Simulation summary

When an O atom (bonded to 1 In and 2 Ga; 3.85 Å from the defect) at an O vacancy (charge 0; the missing O was bonded to 1 In, 1 Ga and 2 Zn; nearest metals In at 1.7 Å, Ga at 1.7 Å, Zn at 2.4 Å, Zn at 2.8 Å and In at 3.6 Å) in InGaZnO4 with an amorphous structure is calculated with r2SCAN meta-GGA (remark: not checked against measurements; a learned potential made the glass; with the core hole its sign may differ), the O 1s binding energy shift without final-state effects, relative to the O average in the defect-free film is 0.02 eV and the initial-state oxygen 1s core-electron binding energy minus that of the same atom without the defect is -0.06 eV.